Q: What does PBEsol on rescaled r2SCAN geometries give for the neutral Ni vacancy (VNi) in nickel monosilicide in Pnma, orthorhombic (Ni chemical potential set to that of the pure element) (remark: not checked against measurements)?
A: The E_f is 2.08 eV.

Task: estimate the r²SCAN result for the neutral Mo vacancy (VMo) in molybdenum monocarbide in P-6m2, hexagonal (Mo chemical potential set to that of the pure element) (remark: not checked against measurements).
Answer: E_f 5.93 eV

Q: What does r2SCAN+rVV10 on rescaled r2SCAN geometries give for a neutral Al vacancy in TiAl in P4/mmm (removed Al referred to the pure element) (remark: not checked against measurements; run without spin, though r2SCAN would give the crystal moments)?
A: The E_f is 3.13 eV.

Task: estimate the RPBE on rescaled r2SCAN geometries result for the neutral vacancy (Vac(V)) in vanadium in Im-3m, cubic (remark: not checked against measurements; run without spin, though r2SCAN would give the crystal moments).
Answer: E_f 2.38 eV
In the lab, V (bcc, Im-3m) shows a vacancy formation energy of 2.1 eV.

Q: What does r2SCAN+rVV10 on rescaled r2SCAN geometries give for a neutral B vacancy in ZrB2 in P6/mmm (removed B referred to the pure element) (remark: not checked against measurements)?
A: The E_f is 3.28 eV.

Task: estimate the r2SCAN+rVV10 on rescaled r2SCAN geometries result for the neutral N vacancy (VN) in dititanium nitride in P4_2/mnm, tetragonal (N chemical potential set to that of the pure element) (remark: not checked against measurements).
Answer: E_f 4.68 eV

Task: estimate the PBEsol on rescaled r2SCAN geometries result for the neutral Ta vacancy (VTa) in tantalum hemicarbide in P-3m1, trigonal (Ta chemical potential set to that of the pure element) (remark: not checked against measurements).
Answer: E_f 5.67 eV

Task: estimate the r²SCAN result for the neutral Ti vacancy (VTi) in pentatitanium trisilicide in P6_3/mcm, hexagonal (lowest-energy Ti site, referenced to elemental Ti) (remark: not checked against measurements).
Answer: E_f 2.88 eV

Q: What does r2SCAN+rVV10 on rescaled r2SCAN geometries give for a neutral N vacancy in TiAlN2 in I41/amd (removed N referred to the pure element) (remark: not checked against measurements)?
A: The E_f is 4.33 eV.

Q: What does r²SCAN give for a neutral P vacancy in MoP in P-6m2 (removed P referred to the pure element) (remark: not checked against measurements)?
A: The E_f is 3.19 eV.

Q: What does r2SCAN+rVV10 on rescaled r2SCAN geometries give for the neutral Al vacancy (VAl) in Al1 Mo3 in Pm-3n, cubic (Al chemical potential set to that of the pure element) (remark: not checked against measurements)?
A: The E_f is 3.88 eV.

Task: estimate the PBEsol on rescaled r2SCAN geometries result for the neutral Al vacancy (VAl) in platinum dialuminide in Fm-3m, cubic (Al chemical potential set to that of the pure element) (remark: not checked against measurements).
Answer: E_f 2.45 eV

Q: What does RPBE on rescaled r2SCAN geometries give for a neutral Cu vacancy in Cu in Fm-3m (remark: not checked against measurements)?
A: The E_f is 0.95 eV.
Experiment gives Cu (fcc, Fm-3m) a vacancy formation energy of 1.17 eV (differential dilatometry).

Task: estimate the PBEsol on rescaled r2SCAN geometries result for a neutral Ti vacancy in TiB2 in P6/mmm (removed Ti referred to the pure element) (remark: not checked against measurements).
Answer: E_f 5.62 eV

Task: estimate the RPBE on rescaled r2SCAN geometries result for the neutral Si vacancy (VSi) in titanium disilicide in Cmcm, orthorhombic (lowest-energy Si site, referenced to elemental Si) (remark: not checked against measurements).
Answer: E_f 0.70 eV

Q: What does r²SCAN give for the neutral W vacancy (VW) in tungsten carbide in P-6m2, hexagonal (W chemical potential set to that of the pure element) (remark: not checked against measurements)?
A: The E_f is 6.42 eV.

Task: estimate the RPBE on rescaled r2SCAN geometries result for the neutral C vacancy (Vac(C)) in vanadium aluminum carbide in P6_3/mmc, hexagonal (C chemical potential set to that of the pure element) (remark: not checked against measurements).
Answer: E_f 2.40 eV

Q: What does RPBE on rescaled r2SCAN geometries give for a neutral Ta vacancy in TaN in P-6m2 (removed Ta referred to the pure element) (remark: not checked against measurements)?
A: The E_f is 3.04 eV.